Simulation summary

LDA gives a neutral O interstitial (O$_{i}$) in monoclinic ordered Ga$_{0.125}$Al$_{0.875}$Sb in Cm (32-atom cell, chemical potentials of the pure elements) (remark: doubtful: it includes the strain energy of another functional's geometry) a formation energy of -2.35 eV.
HSE gives a neutral missing Pd atom (VPd) (site 4 of 4) in tetragonal BiPd$_{9}$Hf$_{2}$ in P4/mmm (24-atom cell, chemical potentials of the pure elements) (remark: doubtful: it includes the strain energy of another functional's geometry) a formation energy of 1.80 eV.
TM gives a neutral Cd antisite on the S site (CdS) (site 1 of 4) in rhombohedral SnCd$_{4}$S$_{4}$Se in R3m (30-atom cell, chemical potentials of the pure elements) (remark: doubtful: it includes the strain energy of another functional's geometry) a formation energy of 3.26 eV.
r2SCAN+D3(BJ)+SOC predicts that a neutral Au antisite on the Pd site (AuPd) in rhombohedral AuPd$_{3}$P$_{8}$ in R$\bar{3}$ (24-atom cell, chemical potentials of the pure elements) (remark: doubtful: it includes the strain energy of another functional's geometry) has a formation energy of 1.37 eV.
HSE gives a neutral As antisite on the In site (AsIn) (site 3 of 6) in triclinic GaIn$_{6}$NAs$_{6}$ in P1 (42-atom cell, chemical potentials of the pure elements) (remark: doubtful: it includes the strain energy of another functional's geometry) a formation energy of 1.78 eV.
r²SCAN gives a neutral missing Al atom (VAl) (site 1 of 2) in tetragonal Al$_{3}$Pt$_{12}$Nb in P4/mmm (32-atom cell, chemical potentials of the pure elements) a formation energy of 3.58 eV.
GGA-PBEsol predicts that a neutral missing F atom (VF) in hexagonal copper trifluoride in P6$_{3}$22 (Cu-rich environment, 24 atoms per supercell) has a formation energy of -0.96 eV.
MACE-MPA-0 (machine-learned potential) predicts that a neutral missing Hg atom (VHg) in tetragonal HgSn$_{2}$S$_{3}$ in I4/mmm (30-atom cell, chemical potentials of the pure elements) has a formation energy of -0.54 eV.
LDA gives a neutral missing Sn atom (VSn) in monoclinic Sn$_{2}$TiWS$_{8}$ in C2/m (24-atom cell, chemical potentials of the pure elements) (remark: doubtful: it includes the strain energy of another functional's geometry) a formation energy of 3.08 eV.
LDA predicts that a neutral Zr-on-Ca antisite in Ca6ZrSe8 in Fm-3m (30-atom cell, from the pure elements) (remark: doubtful: it includes the strain energy of another functional's geometry) has a formation energy of 2.65 eV.
r²SCAN predicts that a neutral La interstitial (La$_{i}$) in tetragonal Rh$_{4}$La$_{2}$MgSi$_{3}$ in P$\bar{4}$m2 (30-atom cell, chemical potentials of the pure elements) has a formation energy of 3.72 eV.
LDA gives a neutral missing Hf atom (VHf) (site 4 of 4) in monoclinic ordered HfS$_{1.25}$Te$_{0.75}$ in Pm (24-atom cell, chemical potentials of the pure elements) (remark: doubtful: it includes the strain energy of another functional's geometry) a formation energy of 5.14 eV.
WC predicts that a neutral Mg antisite on the Al site (MgAl) in rhombohedral AlLuMgO$_{4}$ in R3m (28-atom cell, chemical potentials of the pure elements) (remark: doubtful: it includes the strain energy of another functional's geometry) has a formation energy of 2.76 eV.
r2SCAN+SOC predicts that a neutral missing W atom (VW) in rhombohedral WTa$_{2}$Hf$_{2}$C$_{5}$ in R$\bar{3}$m (40-atom cell, chemical potentials of the pure elements) (remark: doubtful: it includes the strain energy of another functional's geometry) has a formation energy of 1.39 eV.
WC gives a neutral Hf interstitial (Hf$_{i}$) in rhombohedral strontium hafnium oxide in R$\bar{3}$ (30-atom cell, chemical potentials of the pure elements) (remark: doubtful: it includes the strain energy of another functional's geometry) a formation energy of 3.50 eV.
r2SCAN+SOC gives a neutral N vacancy (site 1 of 5) in Ta5WCN5 in Pm (24-atom cell, from the pure elements) (remark: doubtful: it includes the strain energy of another functional's geometry) a formation energy of 3.29 eV.